{"formula": "rhombohedral lithium metaniobate", "sg": "R3c", "case": "As dopant on a Nb site (AsNb), 1 in 8", "xc": "GGA-PBEsol", "substitution energy E_sub [eV]": 5.7}
{"formula": "double perovskite barium ytterbium niobate", "case": "N dopant on an O site (NO), 1 in 18", "xc": "GGA-PBEsol", "substitution energy E_sub [eV]": 5.5}
{"formula": "LaRh6Si3Sb", "sg": "P-6m2", "case": "Al dopant on a Si site (AlSi), 1 in 9", "xc": "HSE", "substitution energy E_sub [eV]": 0.2}
{"formula": "cubic rhenium(VI) oxide", "case": "Se dopant on an O site (SeO), 1 in 24", "xc": "HSE", "remark": "doubtful", "substitution energy E_sub [eV]": 4.9}
{"formula": "beta-niobium hemicarbide", "case": "Rh dopant on a Nb site (RhNb), 1 in 18", "xc": "r2SCAN-L", "remark": "doubtful: it includes the strain energy of another functional's geometry", "substitution energy E_sub [eV]": 1.1}
{"formula": "chalcopyrite magnesium germanium diarsenide", "case": "Mo dopant on a Ge site (MoGe), 1 in 8", "xc": "optB86b-vdW", "remark": "doubtful: it includes the strain energy of another functional's geometry", "substitution energy E_sub [eV]": 1.7}
{"formula": "hexagonal bismuth orthophosphate", "sg": "P3121", "case": "Si dopant on a P site (SiP), 1 in 6", "xc": "r²SCAN", "substitution energy E_sub [eV]": 1.5}
{"formula": "Sc2HfN2", "sg": "R-3m", "case": "Y substituting for Sc, 1 in 14", "xc": "GGA-PBEsol", "substitution energy E_sub [eV]": 0.6}
{"formula": "manganese ditelluride", "sg": "P-3m1", "case": "Fe dopant on a Mn site (FeMn), 1 in 9", "xc": "SCAN+rVV10", "remark": "doubtful: it includes the strain energy of another functional's geometry", "substitution energy E_sub [eV]": 1.2}
{"formula": "Hf2MoFe3", "sg": "R-3m", "case": "W dopant on a Mo site (WMo), 1 in 4", "xc": "GGA-PBEsol", "remark": "not the ground state", "substitution energy E_sub [eV]": -0.1}
{"formula": "Ti2Sn", "sg": "P63/mmc", "case": "Zn dopant on a Sn site (ZnSn), 1 in 12", "xc": "PET-OMat-S (machine-learned potential)", "substitution energy E_sub [eV]": 0.6}
{"formula": "SrScPt2In", "sg": "I-4m2", "case": "Hg substituting for In, 1 in 5", "xc": "r2SCAN+SOC", "substitution energy E_sub [eV]": 0.6}